Calculated properties

Formula & Space group & System & Functional & Result \\
\hline
Ga6AlInP8 & Pm & +0.8% uniaxial strain along [010] & GFN1-xTB (tight binding) & volume 22.7 Å^3/atom \\
Ga$_4$Al$_4$N$_7$Sb & Pm & - & DFT-PBEsol & density of states within about 0.4 eV of the Fermi energy 0.094 states/eV per atom \\